Relaxed structures from a DFT study of the reaction O-SbCl2* + Te(SiMe3)2 → O-SbCl(Te(SiMe3))* + SiMe3Cl (ligand swap with a co-reactant; following O-H* + SbCl3 → O-SbCl2* + HCl; the grafted Sb is bonded to one O of the surface) on α-cristobalite SiO2(101) with 4.9 single silanols per nm²

They can include metastable forms and reference structures, such as a clean host or a free molecule. Learned potentials proposed many of the starting structures, and made any amorphous part.

A slab (C3ClH24O64SbSi33Te), relaxed in r2SCAN+rVV10 with the first 40 atoms held:
127
Lattice="12.8567 0 0 -2.0524 12.6918 0 0 0 27.5" pbc="T T F"
H 7.08 2.814 6
H 3.353 5.987 6
H -0.375 9.16 6
H 8.755 12.333 6
H 1.73 0.184 6.474
H 10.859 3.357 6.474
H 7.132 6.53 6.474
H 3.405 9.703 6.474
O 5.86 1.102 7.332
O 2.133 4.275 7.332
O 11.262 7.448 7.332
O 7.535 10.621 7.332
Si 6.589 2.542 7.355
Si 2.862 5.715 7.355
Si -0.866 8.888 7.355
Si 8.264 12.061 7.355
Si 2.254 0.294 7.843
O 9.266 0.518 7.774
Si 11.383 3.467 7.843
O 5.539 3.691 7.774
Si 7.656 6.64 7.843
O 1.812 6.864 7.774
Si 3.929 9.813 7.843
O 10.942 10.037 7.774
O 0 2.816 7.898
O 9.129 5.989 7.898
O 5.402 9.162 7.898
O 1.675 12.335 7.898
Si 5.232 0.017 8.345
O 2.383 1.84 8.29
Si 1.505 3.19 8.345
O 11.512 5.013 8.29
Si 10.634 6.363 8.345
O 7.785 8.186 8.29
Si 6.907 9.536 8.345
O 4.058 11.358 8.29
O 7.806 2.577 8.414
O 4.078 5.75 8.414
O 0.351 8.923 8.414
O 9.48 12.096 8.414
Si 10.774 11.236 8.848
Si 9.105 1.718 8.853
O 10.409 2.673 8.865
Si 5.38 4.894 8.851
O 6.682 5.849 8.863
Si 1.65 8.067 8.856
O 2.954 9.02 8.863
O -0.777 12.19 8.867
O 5.243 0.654 9.831
O 1.514 3.795 9.841
O 10.675 7.011 9.819
O 6.946 10.184 9.82
O 10.525 10.647 10.329
O 8.912 1.147 10.353
O 5.204 4.331 10.354
O 1.468 7.508 10.363
O 9.293 5.279 11.214
O 5.503 8.49 11.202
O 1.754 11.677 11.241
Si 4.594 0.398 11.287
O 0.092 2.153 11.347
Si 0.886 3.565 11.305
Si 10.018 6.726 11.256
Si 6.284 9.907 11.258
O -0.129 4.777 11.638
O 8.953 7.889 11.6
O 5.256 11.099 11.61
O 3.596 1.613 11.665
Si 11.058 10.795 11.847
Si 9.408 1.318 11.885
Si 5.71 4.54 11.879
Si 1.957 7.717 11.896
O -0.322 10.167 11.96
O 10.875 0.678 12.092
O 7.186 3.931 12.099
O 3.431 7.102 12.119
O 9.541 2.875 12.298
O 5.816 6.102 12.276
O 2.056 9.274 12.306
O -1.673 12.351 12.272
O 5.769 0.386 12.403
Si 12.419 1.042 12.398
O 2.064 3.603 12.41
Si 8.736 4.272 12.362
O 11.178 6.78 12.383
Si 4.976 7.478 12.361
O 7.445 9.908 12.385
Si 1.179 10.635 12.352
Si 8.75 9.022 12.743
O 8.358 0.535 12.835
Si 3.403 2.77 12.789
O 4.68 3.752 12.835
Si -0.36 5.924 12.756
O 0.921 6.905 12.845
O 10.035 10 12.818
Si 5.042 12.221 12.756
O 8.95 4.993 13.812
O 5.189 8.205 13.805
O 1.211 11.344 13.783
O -0.176 1.68 13.88
H 9.85 4.947 14.164
O -0.737 5.248 14.192
H 8.684 7.373 14.248
H 6.08 8.16 14.176
O 8.415 8.296 14.162
H 4.871 10.538 14.235
O 4.777 11.499 14.194
O 3.246 2.146 14.277
H -0.227 8.623 14.353
H -0.213 4.497 14.488
H -0.084 1.058 14.609
H 2.372 1.844 14.55
H -0.961 10.008 15.171
H 11.177 8.405 15.337
C -0.731 8.946 15.264
Sb 2.06 12.059 15.399
H 1.218 6.435 16.024
Cl -0.168 12.603 16.244
Te 2.589 9.673 16.664
Si 0.285 8.595 16.782
C 0.691 6.776 16.917
H -0.233 6.198 17.007
H 1.314 6.564 17.787
C -0.577 9.212 18.315
H -0.758 10.286 18.25
H 11.314 8.709 18.423
H 0.012 9.018 19.212

A slab (C3ClH24O64SbSi33Te), relaxed in r2SCAN+rVV10 with the first 40 atoms held:
127
Lattice="12.8567 0 0 -2.0524 12.6918 0 0 0 27.5" pbc="T T F"
H 7.08 2.814 6
H 3.353 5.987 6
H -0.375 9.16 6
H 8.755 12.333 6
H 1.73 0.184 6.474
H 10.859 3.357 6.474
H 7.132 6.53 6.474
H 3.405 9.703 6.474
O 5.86 1.102 7.332
O 2.133 4.275 7.332
O 11.262 7.448 7.332
O 7.535 10.621 7.332
Si 6.589 2.542 7.355
Si 2.862 5.715 7.355
Si -0.866 8.888 7.355
Si 8.264 12.061 7.355
Si 2.254 0.294 7.843
O 9.266 0.518 7.774
Si 11.383 3.467 7.843
O 5.539 3.691 7.774
Si 7.656 6.64 7.843
O 1.812 6.864 7.774
Si 3.929 9.813 7.843
O 10.942 10.037 7.774
O 0 2.816 7.898
O 9.129 5.989 7.898
O 5.402 9.162 7.898
O 1.675 12.335 7.898
Si 5.232 0.017 8.345
O 2.383 1.84 8.29
Si 1.505 3.19 8.345
O 11.512 5.013 8.29
Si 10.634 6.363 8.345
O 7.785 8.186 8.29
Si 6.907 9.536 8.345
O 4.058 11.358 8.29
O 7.806 2.577 8.414
O 4.078 5.75 8.414
O 0.351 8.923 8.414
O 9.48 12.096 8.414
Si 10.776 11.237 8.846
Si 9.106 1.719 8.852
O 10.409 2.675 8.865
Si 5.379 4.893 8.854
O 6.682 5.848 8.864
Si 1.65 8.065 8.855
O 2.953 9.019 8.863
O -0.777 12.192 8.866
O 5.25 0.648 9.833
O 1.508 3.81 9.834
O 10.674 7.01 9.82
O 6.938 10.181 9.822
O 10.54 10.645 10.328
O 8.92 1.146 10.35
O 5.2 4.333 10.361
O 1.461 7.498 10.356
O 9.266 5.31 11.226
O 5.495 8.5 11.219
Si 4.598 0.406 11.289
O 0.078 2.184 11.341
Si 0.874 3.593 11.297
Si 10.011 6.746 11.26
Si 6.274 9.918 11.263
O 1.734 11.699 11.26
O 3.607 1.634 11.643
O -0.133 4.808 11.639
O 8.963 7.928 11.591
O 5.252 11.116 11.61
Si 11.065 10.822 11.845
Si 9.413 1.334 11.882
Si 5.704 4.542 11.888
Si 1.952 7.718 11.887
O -0.323 10.181 11.998
O 10.879 0.697 12.105
O 7.179 3.933 12.111
O 3.422 7.093 12.111
O -1.66 12.382 12.243
O 9.546 2.896 12.276
O 5.808 6.105 12.282
O 2.071 9.28 12.268
O 5.765 0.393 12.411
Si 12.424 1.067 12.397
O 2.063 3.627 12.392
Si 8.728 4.284 12.367
O 11.163 6.796 12.394
Si 4.963 7.478 12.367
O 7.436 9.926 12.389
Si 1.19 10.634 12.364
Si 8.75 9.053 12.739
O 8.355 0.564 12.829
Si 3.39 2.78 12.768
Si -0.366 5.95 12.766
O 0.909 6.935 12.848
O 10.027 10.046 12.82
Si 5.049 12.236 12.764
O 4.674 3.751 12.851
O 8.946 4.985 13.825
O 5.151 8.195 13.819
O 1.273 11.287 13.817
O -0.146 1.694 13.877
O 3.148 2.108 14.236
H 9.844 4.929 14.179
O -0.731 5.266 14.201
H 6.039 8.165 14.197
O 8.432 8.329 14.162
O 4.831 11.535 14.211
H 8.749 7.425 14.273
H 4.833 10.571 14.267
H 2.216 1.953 14.438
H -0.205 4.514 14.489
H -1.196 9.271 14.459
H -0.008 1.058 14.599
H 0.324 8.918 15.304
C -0.761 8.956 15.407
Sb 1.984 12.162 15.413
H -1.111 7.938 15.617
H 9.287 10.555 15.945
Cl 2.624 10.101 16.438
Te -0.546 12.479 16.572
Si -1.3 10.044 16.817
C 9.697 10.188 16.887
H 9.26 9.202 17.072
H 9.374 10.855 17.688
C -0.61 9.433 18.436
H 0.48 9.405 18.409
H -0.974 8.42 18.63
H -0.916 10.07 19.267

A slab (C3ClH24O64SbSi33Te), relaxed in r2SCAN+rVV10 with the first 40 atoms held:
127
Lattice="12.8567 0 0 -2.0524 12.6918 0 0 0 27.5" pbc="T T F"
H 7.08 2.814 6
H 3.353 5.987 6
H -0.375 9.16 6
H 8.755 12.333 6
H 1.73 0.184 6.474
H 10.859 3.357 6.474
H 7.132 6.53 6.474
H 3.405 9.703 6.474
O 5.86 1.102 7.332
O 2.133 4.275 7.332
O 11.262 7.448 7.332
O 7.535 10.621 7.332
Si 6.589 2.542 7.355
Si 2.862 5.715 7.355
Si -0.866 8.888 7.355
Si 8.264 12.061 7.355
Si 2.254 0.294 7.843
O 9.266 0.518 7.774
Si 11.383 3.467 7.843
O 5.539 3.691 7.774
Si 7.656 6.64 7.843
O 1.812 6.864 7.774
Si 3.929 9.813 7.843
O 10.942 10.037 7.774
O 0 2.816 7.898
O 9.129 5.989 7.898
O 5.402 9.162 7.898
O 1.675 12.335 7.898
Si 5.232 0.017 8.345
O 2.383 1.84 8.29
Si 1.505 3.19 8.345
O 11.512 5.013 8.29
Si 10.634 6.363 8.345
O 7.785 8.186 8.29
Si 6.907 9.536 8.345
O 4.058 11.358 8.29
O 7.806 2.577 8.414
O 4.078 5.75 8.414
O 0.351 8.923 8.414
O 9.48 12.096 8.414
Si 9.105 1.721 8.842
Si 10.777 11.239 8.847
O 10.41 2.673 8.865
Si 5.378 4.89 8.85
O 6.679 5.848 8.864
Si 1.65 8.066 8.852
O 2.953 9.02 8.865
O -0.774 12.191 8.867
O 5.247 0.631 9.841
O 1.558 3.825 9.824
O 10.668 7.009 9.824
O 6.913 10.165 9.833
O 8.911 1.125 10.325
O 5.194 4.285 10.335
O 10.553 10.673 10.341
O 1.453 7.496 10.351
Si 4.67 0.37 11.328
O 0.231 2.091 11.275
Si 0.958 3.539 11.285
O 9.297 5.309 11.257
Si 10.051 6.737 11.288
O 5.538 8.497 11.315
Si 6.324 9.913 11.316
O 1.867 11.622 11.319
O -0.12 4.685 11.64
O 3.634 1.551 11.714
O 9.03 7.92 11.675
O 5.315 11.104 11.723
Si 9.478 1.328 11.822
Si 5.758 4.47 11.843
Si -1.734 10.811 11.846
Si 1.993 7.628 11.871
O -0.261 10.164 11.935
O 10.945 0.658 11.968
O 7.228 3.826 12.002
O 3.473 7.008 12.016
O 9.648 2.887 12.199
O 5.887 6.037 12.206
Si 12.467 1.04 12.324
Si 8.752 4.23 12.339
O 2.095 9.176 12.342
O -1.595 12.359 12.308
O 5.864 0.403 12.412
O 2.131 3.583 12.39
O 11.249 6.736 12.378
Si 5.009 7.378 12.361
O 7.532 9.925 12.385
Si 1.247 10.553 12.362
O 8.474 0.587 12.83
Si 3.455 2.737 12.809
O 4.743 3.704 12.838
Si -0.316 5.846 12.753
O 0.994 6.786 12.824
Si 8.833 9.068 12.807
O 10.132 10.033 12.85
Si 5.15 12.284 12.83
O -0.248 1.769 13.795
O 8.838 4.83 13.841
O 1.318 11.249 13.826
O 5.24 7.875 13.89
H -0.4 4.203 14.242
O -0.637 5.137 14.191
H 9.699 5.119 14.162
O 3.242 2.159 14.311
O 8.669 8.447 14.29
H 4.601 8.469 14.298
O 5.089 11.736 14.343
H 12.113 1.364 14.511
H 2.347 1.861 14.495
H 7.819 8.046 14.496
H 4.387 11.151 14.645
H 1.507 5.718 15.536
Te -0.644 8.746 15.492
Sb 1.145 10.804 15.716
Cl 3.255 9.597 15.891
H 2.673 6.877 16.182
C 1.833 6.233 16.44
H 11.527 5.507 16.773
H 2.19 5.483 17.154
Si 0.43 7.185 17.206
C 11.877 6.048 17.654
H 11.035 6.594 18.081
H -0.64 5.314 18.391
H 1.831 8.823 18.457
C 0.998 8.16 18.696
H 0.186 8.753 19.119
H 1.347 7.467 19.468
